First-principles data

monoclinic Ba6SbI5 in #12 / r²SCAN+rVV10 / electrons per atom (filled shells, Ba 5p) 6.0 / band centre from the Fermi level (filled shells, Ba 5p) -15.13 eV / electrons per atom (filled shells, Sb 5s) 1.8 / band centre from the Fermi level (filled shells, Sb 5s) -9.05 eV / electrons per atom (filled shells, Sb 5p) 4.9 / band centre from the Fermi level (filled shells, Sb 5p) -2.30 eV
monoclinic Li4RhSiO6 in #5 / DFT (r2SCAN) / electrons per atom (filled shells, Rh 4d) 7.0 / band centre from the valence band top (filled shells, Rh 4d) -3.39 eV / electrons per atom (filled shells, Si 3p) 0.8 / band centre from the valence band top (filled shells, Si 3p) -5.89 eV / electrons per atom (filled shells, O 2p) 5.1 / band centre from the valence band top (filled shells, O 2p) -3.78 eV